Calculated properties

Task: estimate the r2SCAN+rVV10 result for MoCl5 adsorbed on a full inhibitor layer of pyridine (bound by pyridine → C5H4N* + ½ H2; 4.5 per nm²), less one molecule per cell, on TiN(100) (clean surface) (1.78 nm² supercell).
Answer: closest Mo···C contact, Mo of the molecule to C of an inhibitor 2.62 Å, nearest-neighbour distance from the molecule's Cl to surface Ti 2.44 Å, z(Mo, precursor) − z(top heavy atom, undisturbed layer) -0.3 Å and total Bader charge of the adsorbed molecule -1.55 e

Q: What does r2SCAN+rVV10 give for MoOCl4 adsorbed on a full inhibitor layer of acetic acid (bound by AcOH → C2H3O2* + ½ H2; 7.4 per nm²), less one molecule per cell, on clean W(110) (1.48 nm² supercell) (remark: the adsorbed precursor is ionized, so this holds only at about one per cell)?
A: The closest Mo···C contact, Mo of the molecule to C of an inhibitor is 3.44 Å, the z(Mo, precursor) − z(top heavy atom, undisturbed layer) is 3.3 Å and the total Bader charge of the adsorbed molecule is -0.90 e.